First-principles data

We ran RPBE on Pt at the (11-22)[1-100] symmetric tilt grain boundary in hcp Ru (one solute atom per 0.95 nm²) (remark: the same calculation in r2SCAN missed its lab check) and found that its segregation energy from a substitutional site in bulk Ru (negative if bound) (most stable site) is -0.17 eV.